First-principles data

We ran r²SCAN + spin-orbit coupling on W2Te3Se (space group P-6m2) and found that its hole-band spin splitting is 22 meV and its CB spin splitting is 17 meV.